Calculated properties

We ran DFT-r2SCAN on Mg solute atom in the Σ7 (321)/[-111] symmetric tilt GB in face-centred cubic Rh (Rh-site substitution at the loosest site, GB area per solute 0.81 nm²) (remark: this method missed its lab check) and found that its E_seg relative to a substitutional site in bulk Rh (negative if bound) is -0.10 eV.